| Crystal | Case | Method | Remark | Zero-point contribution to the reaction energy, referenced to the separated reactants and taken to the product [eV] |
|---|---|---|---|---|
| Ge(111) covered by 1 ML H (one per top Ge atom) | etch step (*Ge)2GeBr2 + Br2(g) → (*Ge)GeBr3 + *GeBr (Br2 breaking the Ge-Ge back bond; once the site has reacted with 1 HBr), lateral cell area of 1.25 nm² | r2SCAN+rVV10 | a ligand bridges two atoms, which the equation doesn't show; other bonds change too | 0.00 |